| Compound | Case | Functional | Remark | Binding energy per atom relative to isolated adatoms (positive = bound) [eV] | Binding energy of one atom to the rest of the adsorbed cluster, relative to an isolated adatom (positive if bound) [eV] |
|---|---|---|---|---|---|
| a 2-atom Mo cluster on bare Si0.5Ge0.5(100), with buckled dimers (p(2×2)) | lowest form found, unreacted with the surface | rev-vdW-DF2 | the same calculation in r2SCAN+rVV10 missed its lab check; may include a change of the surface itself; an atom lies within the surface; rests on an intact structure that is metastable against reacting with the surface | 0.52 | 1.05 |